Calculated properties

## bare (111) face of Cu2O, surface Cu atom (bonded to 2 H and O, and to Si of the adsorbate; 0.3 Å below the adsorbate-free surface's top heavy atom) beside reacted SiH2(NEt2)2 (split into C8H21N2Si (on Cu and O) and H (on Cu)), surface concentration Γ = 0.81 nm⁻²
PBEsol ΔSCF on r2SCAN+rVV10 geometries results
remark: its lab check passed, but had no case like this; another termination may be more stable; the surface is metastable, as it has a lower form; includes a rearrangement of the slab; other products may be lower; less sure for a transition metal in a compound
XPS chemical shift of Cu 2p3/2 from the substrate component: 0.72 eV